When two layers of pseudomorphic Ir on Ru(0001) is calculated with r2SCAN+rVV10 (remark: the program warned about an electronic state; the added element's arrangement is assumed), the E_d − E_F (outermost-layer Ir atoms) is -2.33 eV. When Ir(111) with a quarter monolayer of O is calculated with r2SCAN+rVV10 (remark: the added element's arrangement is assumed), the E_d − E_F (outermost-layer Ir atoms) is -2.46 eV.